SnCl₄ bound to hydroxylated monoclinic HfO₂(1̄11), areal OH densities: terminal 2.3/nm², bridging 2.3/nm², 0.76 intact molecules per nm²
functional: r2SCAN+rVV10
remark: a bond of the surface opens
length of the shortest adsorbate-to-surface Cl-Hf bond: 2.64 angstrom
length of the shortest adsorbate-to-surface Sn-O bond: 1.99 angstrom
largest change in tin-chlorine bond length on adsorption: 0.279 angstrom

SiClI3 adsorbed on Si-terminated HfSi(210) (axes b < c < a)
functional: rev-vdW-DF2
remark: an adsorbate has partly split; a pose with a barely broken bond is lower; some starts fell apart, so it may be short-lived
d(Cl_ads–Hf_surf), shortest: 2.72 angstrom
shortest silicon-silicon bond from adsorbate to surface: 2.42 angstrom
d(I_ads–Hf_surf), shortest: 2.82 angstrom
r(Cl–Si) within the adsorbate: 2.66 angstrom
longest intra-adsorbate Si-I bond length: 3.11 angstrom